crystal  space group  theory  calculated VBM–CBM gap [eV]  measured
α-CsCl  Pm-3m  GW (G₀W₀@PBE)  7.66  band gap 8.1 eV